1. Na2CuO2 (space group Immm): PET-OMat-S (machine-learned potential) volume 13.5 Å^3/atom